Calculated properties

Q: What does a mean-field microkinetic model on optB88-vdW//rev-vdW-DF2 (worse than guessing on published processes) give for the CpNi(allyl)/H₂O thermal ALD process for Ni on a Ni(111) surface (doses: 10 Pa for 2 s then 100 Pa for 10 s, with 5 s purges) (remark: this model missed its lab check; the model has no sink for the precursor's carbon, so any that stays limits growth)?
A: The lower bound of the atomic layer deposition temperature window, scanned over 50–400 °C is 300 °C.

Task: estimate the result of a mean-field microkinetic model on RPBE//rev-vdW-DF2 (worse than guessing on published processes) for two-step thermal ALD of Rh on Rh(100), with a [RhCl(PF₃)₂]2 dose followed by a HCOOH dose (doses: 10 Pa for 2 s then 100 Pa for 10 s, with 5 s purges) (remark: this model missed its lab check).
Answer: lower bound of the atomic layer deposition temperature window, scanned over 50–400 °C 250 °C and upper bound of the ALD temperature window, 50–400 °C scan 350 °C

Task: estimate the result of a mean-field microkinetic model on r²SCAN+rVV10//rev-vdW-DF2 (worse than guessing on published processes) for thermal atomic layer deposition of Ir by sequential exposure of Ir(100) to (η⁵-C₅H₅)Ir(C₂H₄)₂ and H₂O (doses: 10 Pa for 2 s then 100 Pa for 10 s, with 5 s purges) (remark: this model missed its lab check; the model has no sink for the precursor's carbon, so any that stays limits growth).
Answer: lower bound of the atomic layer deposition temperature window, scanned over 50–400 °C 275 °C